r²SCAN run on As₂Ca₃ in P6₃/mmc finished: hole eff. mass (directional harmonic avg.) = 1.511 mₑ, median energy of optical transitions = 4.231 eV
r²SCAN run on C₄Si in R3m finished: V/N = 7.6 Å3/atom
GGA-PBEsol run on AuCl₄K in P2₁/c (remark: doubtful) finished: hole eff. mass (directional harmonic avg.) = 2.615 mₑ
AM05 run on GaIn₂N₅Sc₂ in R3̄m finished: V/N = 11.4 Å3/atom